Simulation summary

Formula & Symmetry & Case & Functional & Remark & Result \\
\hline
β-silicon nitride & P6$_{3}$/m & Cr$_\text{Si}$, charge -1, spin 3/2, about Cs symmetry, nucleus: Si with 4 N at 1.68 to 1.76 Å, 3.0 Å from the atom with the most spin, mean of 2 alike & PBEsol on HSE06 geometries & - & net spin on the atom (in its Voronoi cell) 0.012 electrons \\
Si (silicon) & - & C$_\text{i}$-F$_\text{i}$ complex, charge 0, spin 1/2, about Cs symmetry, nucleus: Si with 1 F at 1.66 Å, 1 C at 1.79 Å and 2 Si at 2.31 Å, 1.79 Å from the atom with the most spin & PBEsol on HSE06 geometries & sensitive to the k-mesh & net spin on the atom (in its Voronoi cell) 0.011 electrons \\
Si2N2O & Cmc21 & C on N's site next to a vacancy of O, charge +2, spin 1/2, about C1 symmetry, nucleus: Si with 1 O at 1.61 Å, 2 N at 1.70 to 1.75 Å and 1 C at 1.80 Å, 1.8 Å from the atom with the most spin & r²SCAN on HSE06 geometries & - & net spin on the atom (in its Voronoi cell) 0.011 electrons \\
alpha-quartz SiO2 & P3221 & Ge on Si's site next to interstitial F, charge 0, spin 1/2, about C1 symmetry, nucleus: Si with 4 O at 1.61 to 1.62 Å, 4.29 Å from the atom with the most spin & HSE06 & HSE06, which gave the structure, may spread the hole too far & net spin on the atom (in its Voronoi cell) 0.000 electrons \\
zincblende SiGe & - & Fe$_\text{i}$, an ordered alloy, charge +1, spin 3/2, about C3v symmetry, nucleus: Fe with 4 Si at 2.45 to 2.50 Å and 6 Ge at 2.77 to 2.85 Å, part of the defect and with the most spin & HSE06 & - & net spin on the atom (in its Voronoi cell) 2.813 electrons; net s spin on the atom (in its PAW sphere) 0.017 electrons; net p spin on the atom (in its PAW sphere) 0.016 electrons; net d spin on the atom (in its PAW sphere) 2.732 electrons \\
4H-silicon carbide & - & B$_\text{C}$-V$_\text{C}$ complex, 4H polytype, charge 0, spin 1/2, on the quasi-cubic site of C and the quasi-cubic site of C, about C1 symmetry, nucleus: Si with 3 C at 1.87 to 1.92 Å, 3.21 Å from the atom with the most spin & DD-PBE0 on HSE06 geometries & - & net spin on the atom (in its Voronoi cell) 0.171 electrons \\
monoclinic hafnia & P2$_{1}$/c & Si$_\text{Hf}$-V$_\text{Hf}$ complex, charge -3, spin 1/2, about C1 symmetry, nucleus: Hf with 7 O at 2.02 to 2.26 Å, 3.65 Å from the atom with the most spin & DD-PBE0 on HSE06 geometries & - & net spin on the atom (in its Voronoi cell) 0.000 electrons \\
C & Fd-3m & Cu on C's site, charge -1, spin 1, about C2v symmetry, nucleus: C with 4 C at 1.53 to 1.55 Å, 3.93 Å from the atom with the most spin, mean of 2 alike & r²SCAN on HSE06 geometries & - & net spin on the atom (in its Voronoi cell) 0.030 electrons \\
hafnon (hafnium orthosilicate) & - & V$_\text{O}$-V$_\text{Si}$ complex, charge -3, spin 1/2, about Cs symmetry, nucleus: Si with 4 O at 1.63 Å, 2.93 Å from the atom with the most spin & r²SCAN on HSE06 geometries & - & net spin on the atom (in its Voronoi cell) 0.009 electrons \\
rutile TiO2 & P42/mnm & W on Ti's site, charge +1, spin 1/2, about D2h symmetry, nucleus: Ti with 6 O at 1.93 to 1.99 Å, 2.98 Å from the atom with the most spin, mean of 2 alike & HSE06 & - & net spin on the atom (in its Voronoi cell) 0.034 electrons; net s spin on the atom (in its PAW sphere) 0.003 electrons; net p spin on the atom (in its PAW sphere) 0.001 electrons; net d spin on the atom (in its PAW sphere) 0.031 electrons \\
α-aluminum oxide & R$\bar{3}$c & Cl$_\text{O}$-V$_\text{Al}$ complex, charge +1, spin 1/2, about C1 symmetry, nucleus: Al with 6 O at 1.80 to 1.98 Å, 1.92 Å from the atom with the most spin & HSE06 & the ground state is unsure & net spin on the atom (in its Voronoi cell) -0.004 electrons; net s spin on the atom (in its PAW sphere) -0.002 electrons; net p spin on the atom (in its PAW sphere) -0.003 electrons \\
monoclinic HfZrO$_{4}$ (HZO) & Pc & Ga$_\text{Hf}$, polar orthorhombic phase, Hf and Zr in alternate (001) planes, charge 0, spin 1/2, about C1 symmetry, nucleus: Hf with 7 O at 2.02 to 2.36 Å, 2.36 Å from the atom with the most spin & r²SCAN on HSE06 geometries & a lower, rearranged state exists & net spin on the atom (in its Voronoi cell) -0.010 electrons \\
InGaZnO4 & P2/m & Os on Ga's site, Ga and Zn ordered in rows, charge +2, spin 1/2, about Cs symmetry, nucleus: In with 6 O at 2.13 to 2.26 Å, 3.68 Å from the atom with the most spin, mean of 2 alike & PBEsol on HSE06 geometries & - & net spin on the atom (in its Voronoi cell) 0.003 electrons \\
GaN (gallium(III) nitride) & - & Ti$_\text{Ga}$, charge 0, spin 1/2, about Cs symmetry, nucleus: Ga with 4 N at 1.94 to 1.95 Å, 3.2 Å from the atom with the most spin, mean of 2 alike & PBEsol on HSE06 geometries & - & net spin on the atom (in its Voronoi cell) 0.006 electrons \\